First-principles data

Q: What does PET-OMat-S (machine-learned potential) give for the neutral v_U defect in UIr₂Si₂ in No. 139 (30-site supercell, all Δμ = 0 relative to the elemental phases)?
A: The ΔE_f is 2.7 eV.

Q: What does r²SCAN+D3(BJ)+SOC give for the neutral Arᵢ defect in BaZnGa₂Al in No. 119 (25-site supercell, all Δμ = 0 relative to the elemental phases) (remark: doubtful: it includes the strain energy of another functional's geometry)?
A: The ΔE_f is 4.8 eV.